r2SCAN+rVV10 run on silicon (110) passivated with hydrogen except at the sites involved, reaction SiF4(g) → SiF3* + F* (dissociative adsorption) at two bonded surface atoms (bare Si and bare Si), A_cell = 1.25 nm² finished: length of the new Si-Si bond in the product = 2.33 Å, length of the new F-Si bond in the product = 1.62 Å